Calculated properties

Formula, Space group, Theory, Result
Ce2GeCl2, P-3m1, r²SCAN+rVV10, magnetic moment 0.40 Bohr magnetons per atom
CuAgIn4, I4/mcm, r²SCAN, average partial charge on copper by Bader partitioning -0.32 e; average partial charge on silver by Bader partitioning -0.37 e; average partial charge on indium by Bader partitioning 0.17 e
CaNi3P2, C2/m, r²SCAN, density of states at the Fermi level 0.52 per eV per atom
Au2O(SeO3)2, Pba2, r²SCAN+rVV10, electron effective mass m* 1.10 m0
Mn2Ru3Al, Cmmm, r²SCAN, Mn-site V_zz 0.27 ×10²¹ V/m²; electric field gradient asymmetry η at the manganese nucleus 0.42; magnitude of e²qQ/h at the Mn site 2.15 MHz; highest Mn NQR frequency 0.624 MHz; Al-site V_zz 0.43 ×10²¹ V/m²; electric field gradient asymmetry η at the aluminum nucleus 0.23
NaIn2NpBr6, R3, r²SCAN+U, distance to the convex hull 37 meV/atom; density ρ 4.43 g cm⁻³
SnGe7Te8, R3m, GW (G0W0 from r²SCAN), calculated E_g 0.58 eV
Mg8Au2Ga, Immm, r²SCAN, density of states at the Fermi level 0.28 per eV per atom